Calculated properties

NiZnO2 (space group Pmmm)
functional: r2SCAN
net moment: 0.00 μB/atom

AlNi2Er2 (space group Immm)
functional: WC
net moment: 0.97 μB/atom